First-principles data

compound  space group  system  functional  remark  result
MgAuIn  F-43m  -  PBEsol  -  bulk modulus K 73 GPa
Au3Y2Ca2  R-3m  -  PBEsol  -  E_form -0.68 eV/atom
ZnAg3Sc2Mg2  P-4m2  -  PET-MAD-S 1.6 (machine-learned potential)  -  bulk modulus K 67 GPa
La2Rh3Au  R-3m  neutral Au vacancy, 24-atom cell, from the pure elements  OFR2  doubtful: it includes the strain energy of another functional's geometry  energy of formation 2.53 eV
Na6CdGe2  C2/m  (010) surface, 5.2 Å film  HSE12s  -  theoretical band-gap energy 0.00 eV
ZnSr2O2I2  I4/mmm  free-standing 2D crystal, 2-layer  EV93  -  m_e* 0.39 m_0
PtRhScMg  F-43m  Sc_Rh (q = 0), supercell of 32 atoms  v2-sregTM  -  D(E) averaged from about 0.4 eV below to about 0.4 eV above E_F 0.417 states/eV per atom
KAsSeO6  P312  (11-20) slab, 4.8 Å thick film  HSE12s  -  E_vac − E_CBM 3.07 eV
PdLa2Si3  Fmmm  V_La (q = 0) (next to 4 Pd and 8 Si), 24-atom supercell, referenced to the pure elements  HSE06  doubtful: it includes the strain energy of another functional's geometry  energy of formation 4.33 eV
ordered Li3As0.5Sb0.5  P-6m2  V_Li (q = 0) (next to 3 Sb), 24-atom supercell, referenced to the pure elements  PBEsol  -  energy of formation 1.46 eV
Al2Ga2InN5  I4mm  -  PBEsol  -  m_e* 0.52 m_0
VBaO3Cl  Pnma  I_Cl, 1-in-8 replacement  rev-vdW-DF2  -  theoretical largest E_g near the Fermi energy 1.559 eV; theoretical energy gap between occupied and unoccupied states 1.559 eV